Calculations on beta-MoGe2 with PET-OMAD-S (machine-learned potential) yield a formation energy per atom of -0.24 eV per atom.

Calculations on A15 V3Ga (+2.25% shear strain between [110] and [001]) with DFT (PBEsol) yield a mean nearest-neighbour (NN) spacing of 2.430 Å, a minimum first-shell distance around V of 2.361 Å and a d_max from V to its first coordination shell of 2.957 Å.

With PBE+U, we obtain for Fe2VO5 (Cmcm) a magnetic moment per atom of 0.00 μB per atom.

Calculations on HfMoSe4 (Cmmm) with DFT (PBEsol) yield a density ρ of 7.102 g/cm³, a mean nearest-neighbour (NN) spacing of 2.524 Å, a cell parameter a of 8.879 Å, a lattice parameter b of 8.937 Å, a length of lattice vector c of 3.479 Å and a ⟨d⟩ from the Mo site to its 6 NNs of 2.511 Å.

With DFT (r2SCAN), we obtain for 1T-PtSe2 (P-3m1) (remark: doubtful: it includes the strain energy of another functional's geometry) a formation energy per atom of -0.42 eV per atom.

With MACE-MPA-0 (machine-learned potential), we obtain for Cd3HgS2Se2 (No. 25) (-0.75% biaxial strain in the (100) plane) an E_strain of 0.670 meV/atom and a mean in-plane stress (negative in compression) of -0.506 GPa.

Calculations on ZrCrN2 (No. 123) with DFT (PBEsol) yield a polycrystalline P-wave velocity of 8.186 km/s, a transverse acoustic velocity v_T in polycrystalline form of 4.794 km/s and a θ_D from the mean sound velocity of 722.1 K.

Calculations on AgNbS3 (No. 161) with revPBE (remark: doubtful: it includes the strain energy of another functional's geometry) yield a formation energy per atom of -0.48 eV per atom.